Relaxed structures from a DFT study of the aqueous cleavage of the Si-Si bond of Si(OH)3-Si(SiH3)3 (a cluster model of silicon) by F⁻; 3 further explicit waters

They can include metastable forms and fragments. Learned potentials proposed many of the starting structures.

The reactants' complex (1 F, 18 H, 6 O and 5 Si atoms, charge -1, singlet), relaxed in B3LYP-D4 in a continuum of water:
30
pbc="F F F"
O -0.391 1.591 -0.359
Si 0.059 0.055 0.024
O 1.48 -0.334 -0.709
O 0.175 -0.132 1.654
Si -1.591 -1.399 -0.76
Si -1.298 -3.504 0.224
Si -3.699 -0.551 -0.196
Si -1.412 -1.585 -3.088
F 3.07 2.689 1.458
O 3.742 0.389 0.524
O 1.229 1.884 3.064
O 1.537 3.446 -0.465
H 0.321 2.289 -0.428
H 2.333 -0.095 -0.246
H 0.544 0.623 2.195
H 0.062 -4.03 -0.067
H -1.458 -3.416 1.7
H -2.294 -4.481 -0.292
H -3.807 -0.358 1.275
H -3.927 0.762 -0.856
H -4.783 -1.477 -0.622
H -0.1 -2.175 -3.464
H -2.486 -2.453 -3.642
H -1.523 -0.247 -3.727
H 3.934 -0.187 1.278
H 3.52 1.283 0.922
H 1.948 2.245 2.464
H 0.593 2.609 3.166
H 2.046 3.383 -1.287
H 2.174 3.179 0.263

The products' complex (1 F, 18 H, 6 O and 5 Si atoms, charge -1, singlet), relaxed in B3LYP-D4 in a continuum of water:
30
pbc="F F F"
O 2.184 0.584 1.6
Si 0.88 1.365 2.255
O 0.333 2.498 1.205
O -0.164 0.338 2.831
Si 0.141 -0.599 -1.271
Si -1.66 -1.072 -2.698
Si 1.243 1.311 -2.066
Si 1.615 -2.418 -1.189
F 1.531 2.283 3.446
O -2.166 2.222 0.184
O 0.316 -2.267 2.534
O -2.614 0.181 1.914
H 2.772 1.098 1.029
H -0.557 2.38 0.784
H -0.406 -0.358 0.084
H -1.179 -1.309 -4.085
H -2.4 -2.28 -2.247
H -2.611 0.073 -2.725
H 0.335 2.487 -2.085
H 1.69 1.054 -3.462
H 2.442 1.641 -1.253
H 2.733 -2.155 -0.245
H 0.912 -3.653 -0.751
H 2.192 -2.665 -2.538
H 0.167 -1.282 2.637
H -2.211 1.924 -0.737
H -2.683 -0.679 1.474
H -2.432 1.436 0.73
H 1.266 -2.354 2.37
H -1.67 0.217 2.273

An intermediate (1 F, 18 H, 6 O and 5 Si atoms, charge -1, singlet), relaxed in B3LYP-D4 in a continuum of water:
30
pbc="F F F"
O 0.352 1.167 -2.592
Si -0.298 0.042 -1.5
O -1.725 -0.738 -1.985
O -1.19 1.295 -0.66
Si 0.878 -0.519 0.469
Si -0.15 -2.285 1.617
Si 3.024 -1.284 -0.075
Si 1.133 1.23 2.004
F 0.631 -1.243 -2.309
O -2.861 0.873 1.427
O 1.475 3.483 -1.609
O -3.63 -1.395 -0.053
H 0.945 0.765 -3.244
H -1.553 -1.522 -2.527
H -1.755 1.831 -1.239
H -1.376 -1.839 2.329
H 0.765 -2.874 2.634
H -0.535 -3.375 0.679
H 3.687 -0.38 -1.055
H 3.904 -1.35 1.126
H 2.99 -2.648 -0.67
H 1.686 2.448 1.346
H -0.159 1.613 2.636
H 2.072 0.863 3.101
H -2.195 1.036 0.707
H -2.333 0.704 2.222
H 1.588 3.332 -0.658
H 1.064 2.65 -1.942
H -3.458 -0.67 0.586
H -2.978 -1.211 -0.766

An intermediate (1 F, 18 H, 6 O and 5 Si atoms, charge -1, singlet), relaxed in B3LYP-D4 in a continuum of water:
30
pbc="F F F"
O -0.601 1.526 1.195
Si -2.172 1.337 0.793
O -2.375 0.331 -0.462
O -2.859 2.795 0.615
Si 0.968 -1.312 1.082
Si -0.546 -2.929 0.297
Si 2.544 -1.644 -0.625
Si 1.999 -2.66 2.704
F -2.977 0.66 2.013
O -0.473 0.471 -2.34
O 0.586 2.707 -1.089
O -1.727 4.206 -1.372
H -0.048 0.677 1.241
H 0.151 -0.272 -2.306
H -2.509 3.365 -0.124
H -0.036 -4.335 0.186
H -1.766 -3.038 1.157
H -1.061 -2.603 -1.069
H 2.02 -1.181 -1.952
H 3.005 -3.048 -0.875
H 3.803 -0.861 -0.419
H 3.217 -2.017 3.293
H 1.101 -2.924 3.873
H 2.458 -4.015 2.259
H 0.405 2.39 -0.178
H -0.842 3.772 -1.391
H 1.499 3.033 -1.087
H 0.039 1.245 -2.01
H -1.678 0.321 -1.177
H -2.125 4.004 -2.233

A reactant or product on its own (12 H, 3 O and 5 Si atoms, singlet), relaxed in B3LYP-D4 in a continuum of water:
20
pbc="F F F"
O 1.055 1.815 1.787
Si 1.538 0.566 0.826
O 2.734 1.012 -0.218
O 2.319 -0.607 1.681
Si -0.396 -0.183 -0.241
Si -1.214 1.541 -1.603
Si 0.163 -2.054 -1.537
Si -1.985 -0.756 1.384
H 1.712 2.288 2.324
H 2.545 1.71 -0.863
H 1.841 -1.051 2.398
H -2.403 1.085 -2.37
H -1.605 2.711 -0.773
H -0.167 1.972 -2.566
H 0.697 -3.139 -0.672
H -1.032 -2.569 -2.256
H 1.2 -1.695 -2.54
H -2.375 0.446 2.168
H -1.422 -1.767 2.318
H -3.204 -1.325 0.751
